Computed values

PBE0-D3(BJ)//ωB97X-D3(BJ) predicts that the electron-induced heterolytic cleavage CCl3O → COCl2⁺ + Cl⁻ in the gas phase (parent molecule: trichloromethoxy radical) (remark: not checked against measurements) has a thermochemical threshold energy at 0 K of 7.22 eV.
CCSD(T)//ωB97X-D3(BJ) predicts that the dissociative attachment process e + RuH2(CO)3 → H + RuH(CO)3⁻ in the gas phase (remark: not checked against measurements) has a thermochemical threshold energy at 0 K of 0.65 eV.
B2GP-PLYP-D3(BJ)//ωB97X-D3(BJ) predicts that the gas-phase dissociative ionization e⁻ + Ti(NCO)(OMe)3 → Ti(NCO)(OMe)2 + OCH3⁺ (rearranged) + 2 e⁻ (remark: not checked against measurements) has a thermochemical threshold energy at 0 K of 11.37 eV.
CCSD(T)//ωB97X-D3(BJ) gives the gas-phase dissociative ionization e⁻ + ZnH(OtBu) → ZnH + OtBu⁺ (rearranged) + 2 e⁻ (remark: not checked against measurements) a thermochemical threshold energy at 0 K of 10.04 eV.
PBE0-D3(BJ)//ωB97X-D3(BJ) gives the gas-phase ion-pair formation e⁻ + AlCl3(NCMe) → AlCl3⁻ + MeCN⁺ + e⁻ (NCMe: acetonitrile) (remark: not checked against measurements) a thermochemical threshold energy at 0 K of 11.59 eV.
PBE0-D3(BJ)//ωB97X-D3(BJ) predicts that dissociative electron ionisation of an isolated SnH(OH)3 molecule into Sn(OH)3⁺, atomic hydrogen and 2 outgoing electrons (remark: not checked against measurements) has a thermochemical threshold energy at 0 K of 10.96 eV.
CCSD(T)//ωB97X-D3(BJ) gives the gas-phase dissociative ionization e⁻ + TaHCl → TaCl⁺ + H + 2 e⁻ (remark: not checked against measurements; a ground state's spin is unsure) a thermochemical threshold energy at 0 K of 10.34 eV.
ωB97M-V//ωB97X-D3(BJ) predicts that the dissociative attachment process e + AsFCl2 → Cl + AsFCl⁻ in the gas phase (remark: not checked against measurements) has a thermochemical threshold energy at 0 K of 1.83 eV.
B2GP-PLYP-D3(BJ)//ωB97X-D3(BJ) predicts that dissociative electron ionisation of an isolated WOCl4(OH2) molecule into WOCl3(OH2)⁺, atomic chlorine and 2 outgoing electrons (remark: not checked against measurements) has a thermochemical threshold energy at 0 K of 10.52 eV.
B2GP-PLYP-D3(BJ)//ωB97X-D3(BJ) predicts that the gas-phase dissociative electron attachment e⁻ + SnCl4(py) → SnCl3(py)⁻ (as loosely held pieces) + Cl (py: pyridine) (remark: not checked against measurements) has a thermochemical threshold energy at 0 K of -0.30 eV.
PBE0-D3(BJ)//ωB97X-D3(BJ) gives the electron-impact fragmentation of NbH5 gas into a rearranged NbH4⁺ cation and the atomic anion H⁻ (remark: not checked against measurements) a thermochemical threshold energy at 0 K of 9.30 eV.
PBE0-D3(BJ)//ωB97X-D3(BJ) gives the gas-phase dissociative electron attachment e⁻ + Mo(NtBu)2Me → Mo(NtBu)2⁻ + CH3 (remark: not checked against measurements) a thermochemical threshold energy at 0 K of 1.60 eV.
r2SCAN-D4//ωB97X-D3(BJ) predicts that the dissociative attachment process e + TaClBr → Cl + TaBr⁻ in the gas phase (remark: not checked against measurements; includes a large, rough spin-orbit shift; a ground state's spin is unsure) has a thermochemical threshold energy at 0 K of 4.09 eV.
B2GP-PLYP-D3(BJ)//ωB97X-D3(BJ) gives the gas-phase dissociative ionization e⁻ + Ru(acac)2(CO) → Ru(acac)2⁺ + CO + 2 e⁻ (acac: acetylacetonato) (remark: not checked against measurements) a thermochemical threshold energy at 0 K of 8.41 eV.
ωB97M-V//ωB97X-D3(BJ) gives the gas-phase dissociative ionization e⁻ + PhCHO → Ph + HCO⁺ + 2 e⁻ (parent molecule: benzaldehyde) a thermochemical threshold energy at 0 K of 12.42 eV.
r2SCAN-D4//ωB97X-D3(BJ) predicts that the gas-phase ion-pair formation e⁻ + InMeF → InMe⁺ + F⁻ + e⁻ (remark: not checked against measurements) has a thermochemical threshold energy at 0 K of 7.84 eV.
r2SCAN-D4//ωB97X-D3(BJ) gives dissociative electron ionisation of an isolated CHI3 molecule into CI3⁺, atomic hydrogen and 2 outgoing electrons a thermochemical threshold energy at 0 K of 11.06 eV.
ωB97M-V//ωB97X-D3(BJ) predicts that the gas-phase ion-pair formation e⁻ + CH2NHMe → NHMe⁺ (rearranged) + CH2⁻ + e⁻ (parent molecule: methylaminomethyl radical) (remark: not checked against measurements) has a thermochemical threshold energy at 0 K of 9.56 eV.
r2SCAN-D4//ωB97X-D3(BJ) gives the gas-phase dissociative electron attachment e⁻ + IrMe → Ir + CH3⁻ (remark: not checked against measurements) a thermochemical threshold energy at 0 K of 3.01 eV.
B2GP-PLYP-D3(BJ)//ωB97X-D3(BJ) predicts that the gas-phase dissociative electron attachment e⁻ + CHFClBr → CFClBr + H⁻ (remark: not checked against measurements) has a thermochemical threshold energy at 0 K of 3.51 eV.
PBE0-D3(BJ)//ωB97X-D3(BJ) gives the gas-phase dissociative electron attachment e⁻ + nPrOH → CH3CH2CH2O⁻ + H (parent molecule: 1-propanol) (remark: not checked against measurements) a thermochemical threshold energy at 0 K of 2.64 eV.
r2SCAN-D4//ωB97X-D3(BJ) gives the gas-phase ion-pair formation e⁻ + n-C5H12 → CH3CH2CH2CH2CH2⁺ (rearranged) + H⁻ + e⁻ (parent molecule: pentane) (remark: not checked against measurements) a thermochemical threshold energy at 0 K of 10.35 eV.
r2SCAN-D4//ωB97X-D3(BJ) predicts that gas-phase dissociative attachment (e + TeH(NCO) → NCO + TeH⁻) (remark: not checked against measurements) has a thermochemical threshold energy at 0 K of 0.32 eV.
PBE0-D3(BJ)//ωB97X-D3(BJ) predicts that the gas-phase dissociative electron attachment e⁻ + InF3(thf) → InF2(thf) + F⁻ (thf: tetrahydrofuran) (remark: not checked against measurements) has a thermochemical threshold energy at 0 K of 1.35 eV.
r2SCAN-D4//ωB97X-D3(BJ) gives the gas-phase dissociative ionization e⁻ + Ge(tBu)Cl3 → GeCl3 + tBu⁺ + 2 e⁻ (remark: not checked against measurements) a thermochemical threshold energy at 0 K of 9.54 eV.
ωB97M-V//ωB97X-D3(BJ) gives dissociative electron ionisation of an isolated SnF3Cl molecule into SnF2Cl⁺, atomic fluorine and 2 outgoing electrons (remark: not checked against measurements) a thermochemical threshold energy at 0 K of 14.08 eV.
PBE0-D3(BJ)//ωB97X-D3(BJ) gives the gas-phase ion-pair formation e⁻ + pyrrolidine → NC4H8⁺ (rearranged) + H⁻ + e⁻ (remark: not checked against measurements) a thermochemical threshold energy at 0 K of 8.38 eV.
B2GP-PLYP-D3(BJ)//ωB97X-D3(BJ) predicts that the electron-induced dipolar dissociation of gaseous In(SH)2 into In(SH)⁺ and SH⁻ (remark: not checked against measurements) has a thermochemical threshold energy at 0 K of 7.67 eV.
ωB97M-V//ωB97X-D3(BJ) predicts that the gas-phase dissociative electron attachment e⁻ + InH3(SMe2) → InH2(SMe2) + H⁻ (remark: not checked against measurements) has a thermochemical threshold energy at 0 K of 2.39 eV.
ωB97M-V//ωB97X-D3(BJ) predicts that the gas-phase ion-pair formation e⁻ + AsMe2(NCO) → AsMe(NCO)⁺ + CH3⁻ + e⁻ (remark: not checked against measurements) has a thermochemical threshold energy at 0 K of 10.56 eV.
ωB97M-V//ωB97X-D3(BJ) gives the H⁺ + Au + 2e⁻ channel in the electron ionization of gas-phase AuH (remark: not checked against measurements) a thermochemical threshold energy at 0 K of 16.40 eV.
r2SCAN-D4//ωB97X-D3(BJ) gives dissociative electron attachment to gas-phase SiH2(OSiH3) forming SiH3O⁻ and SiH2 (remark: not checked against measurements) a thermochemical threshold energy at 0 K of 1.53 eV.